optB88-vdW run on NbSi3C4 (space group Pm), F_{i}⁰ defect, periodic cell with 32 atoms finished: density of states within about 0.4 eV of the Fermi level = 0.187 states/eV per atom
r²SCAN run on AuCuSi (space group F-43m) finished: lattice constant a = 5.743 Å, density = 10.12 g/cm³, mean distance to the nearest neighbour = 2.487 Å, shortest distance between two atoms = 2.487 Å
r²SCAN run on Zr5C4N (space group Immm), neutral N-on-C antisite (site 1 of 2), 30-atom cell, from the pure elements finished: defect formation energy = -1.96 eV
r²SCAN run on Nb13Pd3 (space group Amm2), Hf substituting for Nb (site 5 of 7), 1 in 26 finished: density of states within about 0.4 eV of the Fermi level = 0.872 states/eV per atom
PET-OMAD-S (machine-learned potential) run on Ca5Ag (space group P4/mmm), (101) surface, 11.0 Å film finished: surface energy = 0.53 J/m²
r2SCAN+rVV10 run on Ni3Si4 (space group R-3m), Al substituting for Si (6-fold site), 1 in 16 finished: substitution energy = -0.23 eV
HSE06 run on Ga3Al3N5Sb (space group P3m1) (remark: doubtful: it includes the strain energy of another functional's geometry) finished: energy of formation = -0.89 eV per atom
HSE06 run on Rh5In6 (space group Immm), (001) surface, 6.8 Å slab finished: work function = 4.47 eV
HSE06 run on InSb5Se4Te5, neutral Sb-on-Se antisite (site 1 of 4) in a sheet, 30-atom cell finished: calculated widest gap near the Fermi level = 0.889 eV, calculated gap between filled and empty levels = 0.000 eV
optB88-vdW run on LaScPd2 (space group P4/mmm), V_{La}⁰ defect, periodic cell with 32 atoms finished: density of states within about 0.4 eV of the Fermi level = 0.784 states/eV per atom
RPA@r2SCAN run on Sr2Ag4TeS3 (space group Amm2) finished: energy of formation = -0.92 eV per atom
TASK run on Cs2MgI4 (space group I4/mmm), (100) surface, 11.6 Å slab finished: electron affinity = 0.73 eV
r2SCAN+SOC run on TiSe (titanium monoselenide) (space group Pnma), (110) surface, 9.0 Å slab finished: calculated band gap = 0.00 eV
r2SCAN+D3(BJ) run on skippenite (Bi2Se2Te) (space group R-3m), Ge substituting for Se, 1 in 14 finished: substitution energy = 2.26 eV
HSE12s run on Rh5Pd (space group P4/mmm), (110) surface, 7.6 Å slab finished: work function = 5.29 eV
r2SCAN+D3(BJ) run on Ta3Te5Se (space group Cm) finished: density = 9.010 g/cm³, mean distance to the nearest neighbour = 2.688 Å, lattice constant a = 14.78 Å, lattice constant b = 3.633 Å, lattice constant c = 9.247 Å, β of the conventional cell = 110.8 °
HSE06 run on α-lithium oxide, (110) surface, 8.1 Å slab finished: electron affinity = 1.13 eV
r2SCAN+SOC run on Hf2Ti3Al2C3 (space group R-3m) finished: density of states within about 0.4 eV of the Fermi level = 0.307 states/eV per atom
r²SCAN run on CaF2 (calcium fluoride) (space group Pnma), F_{i}⁰ defect, periodic cell with 48 atoms finished: net spin moment of the cell = 1 μB, largest spin moment on one atom = 0.480 μB
HSE06 run on GeS2 (germanium disulfide) (space group Fdd2), (010) surface, 20.7 Å slab finished: calculated band gap = 2.74 eV [measured: bulk GeS2 (phase not stated): band gap = 3.4 eV]
PBEsol run on SnGe3 (space group R3m), Ge_{Sn}⁰ defect (site 1 of 2), periodic cell with 32 atoms finished: density of states within about 0.4 eV of the Fermi level = 0.088 states/eV per atom
PBEsol run on Fe3Co4 (space group R-3m), V_{Fe}⁰ defect (next to 8 Co), periodic cell with 28 atoms finished: density of states within about 0.4 eV of the Fermi level = 0.857 states/eV per atom, spin polarisation near the Fermi level = -52.90 %, net spin moment of the cell = 56.04 μB, largest spin moment on one atom = 2.733 μB
AM05 run on Sc4PtIn3 (space group P4/mmm), (110) surface, 4.6 Å slab (remark: doubtful: it includes the strain energy of another functional's geometry) finished: surface energy = 1.18 J/m²
HSE06 run on ZnRhF6 (space group R-3) finished: calculated gap between filled and empty levels = 2.184 eV, largest spin moment on one atom = 0.693 μB
PBEsol run on Hg8STe7 (space group Fmm2), V_{Hg}⁰ defect (site 1 of 4), 32-atom supercell, elemental reference states finished: defect formation energy = 1.35 eV
BEEF-vdW run on HfNb2Ge, (001) film, approximately 8 Å thick, indexed in the unit cell of the ordered structure finished: work function = 4.37 eV
HSE06 run on Hf2Ta2C3 (space group R3m), (11-20) surface, 8.0 Å film finished: density of states within about 0.2 eV of the Fermi level = 0.435 states/eV per atom
HISS run on Y2TeSe (space group P4mm), Cl_{Te} defect, 1 in every 8 substituted finished: density of states within about 0.4 eV of the Fermi level = 0.365 states/eV per atom
r²SCAN run on Ir2InO6 (space group P-31m), V_{O}⁰ defect, periodic cell with 27 atoms finished: mean outward shift of the defect site's first shell of neighbours = -0.358 Å, largest shift of a host atom = 0.786 Å
PBEsol run on GaAl4P2As3 (space group R3m), As_{Ga}⁰ defect, 70-atom supercell, elemental reference states finished: defect formation energy = 2.08 eV
PBEsol run on TiVSi4 (space group C2/m) (remark: doubtful: it relaxed to a cell whose proportions differ from the given one's by over 8%) finished: density of states within about 0.4 eV of the Fermi level = 0.478 states/eV per atom
HSE06+D3(BJ) run on CoN2O2I (space group Pnma) finished: calculated widest gap near the Fermi level = 2.484 eV, calculated gap between filled and empty levels = 2.484 eV